DFT results

hybrid DFT (HSE06) run on rhombohedral LaAlO₃ (R3̄c), fluorine dopant on an oxygen site complexed with a vacant aluminum site (remark: the host may rearrange around F_O–v_Al(+2); the host may rearrange around v_Al(+1)) finished: association energy ((F_O–Va_Al)[2+] from F_O[1+] + Va_Al[1+], positive = bound) = 0.83 eV
DFT (r2SCAN) run on hexagonal ruthenium boride Ru₂B₃ (P6₃/mmc) finished: heat of formation = -0.36 eV/atom